Simulation summary

cleavage of bromine from surface-bound TaBr₄, with TaBr₃ and Br both staying adsorbed, on TaSi₂(101̄2) terminated by silicon | rev-vdW-DF2 | Ta-Br distance in the transition state (breaking bond): 3.44 Å | magnitude of the transition state's imaginary frequency (rigid slab): 9 cm-1 | net Bader charge on the adsorbate in the transition state: -1.02 e | zero-point correction to the forward barrier: 0.00 eV